Simulation summary

Task: estimate the PET-OMat-S (machine-learned potential) result for AlCo2Ir in P4/mmm.
Answer: c44 170.7 GPa, Poisson's ratio (Voigt–Reuss–Hill average) 0.275, isotropic aggregate VP 5.346 km s⁻¹, polycrystalline transverse sound velocity 2.980 km s⁻¹ and θD from the mean sound velocity 428.9 K

Q: What does MACE-MPA-0 (machine-learned potential) give for IrPtAu2 in P-6m2?
A: The c44 is 16.97 GPa, the Poisson's ratio (Voigt–Reuss–Hill average) is 0.400, the isotropic aggregate VP is 3.554 km s⁻¹, the polycrystalline transverse sound velocity is 1.454 km s⁻¹ and the θD from the mean sound velocity is 192.8 K.